{"formula": "Rb2CuNiCl6", "sg": "I4/mmm", "xc": "r²SCAN+U", "magnitude of e²qQ/h at the Cu site [MHz]": 68.3, "highest NQR transition frequency for Cu [MHz]": 34.1, "principal EFG component V_zz at the Ni site [×10²¹ V/m²]": -9.01, "asymmetry parameter of the electric field gradient at Ni": 0.00, "magnitude of e²qQ/h at the Ni site [MHz]": 35.3, "highest NQR transition frequency for Ni [MHz]": 17.6}
{"formula": "In2Pd8As", "sg": "Immm, orthorhombic", "xc": "DFT-r2SCAN", "DOS(E_F) [per eV per atom]": 0.41}
{"formula": "Mg(ClO2)2·6H2O", "sg": "P42/nmc, tetragonal", "xc": "r²SCAN+rVV10", "ΔH_f [eV atom⁻¹]": -0.99}
{"formula": "AlGa2Au4Y", "sg": "R-3m, rhombohedral", "xc": "DFT-r2SCAN", "mean atoms-in-molecules (AIM) charge on Y [e]": 1.79, "mean atoms-in-molecules (AIM) charge on Au [e]": -1.13, "mean atoms-in-molecules (AIM) charge on Ga [e]": 0.39, "mean atoms-in-molecules (AIM) charge on Al [e]": 1.95}